With r2SCAN meta-GGA, we obtain for trigonal As2MgO6 in No. 162 (under uniaxial strain of -2.4% in the [11-20] direction, other dimensions fixed) a uniaxial stress, positive in tension of -9.769 GPa.

Calculations on antiperovskite InNTi3 (+4.5% strain applied along the [001] axis) with SG4 yield a uniaxial stress, positive in tension of 3.290 GPa.

With DFT (PBEsol), we obtain for orthorhombic Hf2N2S in No. 71 (-2.4% strain applied along the [010] axis) a uniaxial stress, positive in tension of -5.718 GPa.

Calculations on orthorhombic Se4Si3 in No. 55 (-0.8% strain applied along the [010] axis) with DFT (PBEsol) yield a uniaxial stress, positive in tension of -0.881 GPa.

Calculations on orthorhombic Al4AuCa2Pt5 in No. 65 (+1.5% strain applied along the [001] axis) with r2SCAN meta-GGA yield a uniaxial stress, positive in tension of 3.377 GPa.

With vdW-DF-cx, we obtain for CuAu-ordered AlCuSe2 in No. 115 (+1.6% strain applied along the [110] axis) a uniaxial stress, positive in tension of 0.570 GPa.

Calculations on monoclinic HLiSe in No. 9 (+1.6% strain applied along the [001] axis) with MS1 (remark: doubtful: the cells may differ in a second way, such as a distortion that only some of them made, so their differences needn't come from the stated change) yield a uniaxial stress, positive in tension of 0.498 GPa.

With DFT-LDA, we obtain for trigonal Cd3Mg3Se5Te in No. 156 (-2.4% strain applied along the [0001] axis) a uniaxial stress, positive in tension of -1.276 GPa.

Calculations on trigonal CaSn2 in No. 164 (under uniaxial strain of +4.5% in the [11-20] direction, other dimensions fixed) with optPBE-vdW yield a uniaxial stress, positive in tension of 2.545 GPa.

With DFT (PBEsol), we obtain for orthorhombic Ir2Mn in No. 65 (+1.2% strain applied along the [010] axis) (remark: doubtful: two programs disagree under PBEsol) a uniaxial stress, positive in tension of 2.813 GPa.

With DFT (PBEsol), we obtain for SrHgSi in P63/mmc (+2.4% uniaxial strain along [0001]) (remark: doubtful: the k-mesh, or the interpolation on it, may be too coarse) a uniaxial stress, positive in tension of 0.963 GPa.

With TM, we obtain for Cu2CdSiSSe3 in Cm (+1.6% uniaxial strain along [100], other dimensions held) a uniaxial stress, positive in tension of 1.748 GPa.